Calculated properties

Crystal, Symmetry, Theory, Optical dielectric constant calculated with r2SCAN
SrZrO3, R3m, r2SCAN meta-GGA, 4.18
BaCa2Si3O9, P-1, r2SCAN meta-GGA, 2.88